First-principles data

- orthorhombic TaLaO₄, Te(Ta) defect, 1 of 4 replaced: DFT (PBEsol) (remark: doubtful: two programs disagree under PBEsol) ΔE_sub 7.6 eV
- Sn₂AuPtSr, (100)-oriented slab, ~9 Å thick, indexed on the ordered crystal's axes, outermost Sn replaced by In: WC (remark: doubtful) density of states within about 0.2 eV of the Fermi energy 0.487 states/eV per atom